Simulation summary

Q: What does DFT-LDA give for cadmium telluride (CdTe) (space group R-3m, #166)?
A: The c13 is 18.03 GPa, the c33 is 38.88 GPa, the c44 is 12.90 GPa and the Poisson's ratio (Hill) is 0.307.
Measurements on CdTe (zincblende, F-43m) find a Poisson's ratio of 0.41.

Q: What does r²SCAN give for V₅MnFe₄ intermetallic (space group P4/mmm, #123) (remark: doubtful)?
A: The c13 is 44.46 GPa, the c33 is 249.3 GPa, the c44 is 101.0 GPa, the largest atomic spin magnetic moment is 2.984 μ_B, the orbital part of the moment on the most strongly magnetic element is 0.044 μ_B and the Poisson's ratio (Hill) is 0.155.

Q: What does r²SCAN give for tin silicide (SnSi₅) (space group R32, #155)?
A: The c13 is 29.30 GPa, the c33 is 197.9 GPa, the c44 is 45.13 GPa, the Poisson's ratio (Hill) is 0.219, the Vickers hardness HV from an empirical formula is 8.714 GPa and the polycrystalline longitudinal sound velocity is 7.030 km/s.

Task: estimate the r²SCAN result for Ti2CoVSi2 (space group R3m).
Answer: c13 78.22 GPa, c33 245.8 GPa, c44 78.75 GPa, largest atomic spin magnetic moment 1.669 μ_B, Poisson's ratio (Hill) 0.268 and polycrystalline longitudinal sound velocity 7.175 km/s

Q: What does HSE give for MgTaOs₂ intermetallic (space group P4/mmm, #123)?
A: The c13 is 133.7 GPa, the c33 is 292.2 GPa, the c44 is 95.77 GPa, the Poisson's ratio (Hill) is 0.281, the polycrystalline longitudinal sound velocity is 4.797 km/s and the vt (polycrystal) is 2.650 km/s.

Task: estimate the r²SCAN result for calcium titanium chloride (CaTiCl₆) (space group R-3, #148).
Answer: c13 15.74 GPa, c33 43.57 GPa, c44 20.67 GPa, median of the optical transition energies 6.402 eV, Poisson's ratio (Hill) 0.230 and polycrystalline longitudinal sound velocity 4.012 km/s

Q: What does r²SCAN+D3(BJ) give for ordered Ga₀.₅Al₀.₅S (space group P-6m2, #187)?
A: The c13 is 9.79 GPa, the c33 is 34.28 GPa, the c44 is 10.53 GPa and the Poisson's ratio (Hill) is 0.237.

Task: estimate the r²SCAN result for Ga2AlAs2P (space group P3m1).
Answer: c13 32.76 GPa, c33 176.6 GPa, c44 39.72 GPa, Poisson's ratio (Hill) 0.243, Vickers hardness HV from an empirical formula 7.395 GPa and polycrystalline longitudinal sound velocity 5.742 km/s

Q: What does r²SCAN+D3(BJ) give for VW₃Se₇Te (space group P3m1, #156)?
A: The c13 is 10.44 GPa, the c33 is 51.23 GPa, the c44 is 15.39 GPa, the largest atomic spin magnetic moment is 1.024 μ_B and the Poisson's ratio (Hill) is 0.218.

Task: estimate the GGA-PBEsol result for Sc₂HfIn intermetallic (space group P4/mmm, #123).
Answer: c13 69.82 GPa, c33 100.4 GPa, c44 80.01 GPa, Poisson's ratio (Hill) 0.255, polycrystalline longitudinal sound velocity 4.447 km/s and vt (polycrystal) 2.551 km/s

Q: What does GGA-PBEsol give for cadmium zirconium nitride (CdZrN₂) (space group P3m1, #156)?
A: The c13 is 99.43 GPa, the c33 is 323.6 GPa, the c44 is 23.95 GPa, the Poisson's ratio (Hill) is 0.351, the polycrystalline longitudinal sound velocity is 5.992 km/s and the vt (polycrystal) is 2.874 km/s.

Q: What does r²SCAN give for Rb₂SnBr₂I₂ (space group I4/mmm, #139) (on the lattice of Rb2GeBr2I2)?
A: The c13 is 9.55 GPa, the c33 is 37.76 GPa, the c44 is 1.86 GPa and the Poisson's ratio (Hill) is 0.364.